First-principles data

r2SCAN, of the electrons alone, at long wavelengths gives Sr3Mg2O5 in Immm, no. 71 a birefringence of 0.119 and a refractive index of 1.907. r2SCANh, of the electrons alone, at long wavelengths predicts that Sr2Zn3(PO4)2(TeO3)2 in P2_1/c, no. 14 has a birefringence of 0.106 and a refractive index of 1.790. HSE06, of the electrons alone, at long wavelengths predicts that LuO(OH) in P2_1/m, no. 11 has a birefringence of 0.059 and a refractive index of 1.837. r2SCAN, of the electrons alone, at long wavelengths predicts that Hf3SnO8 in P1, no. 1 has a birefringence of 0.083 and a refractive index of 2.112.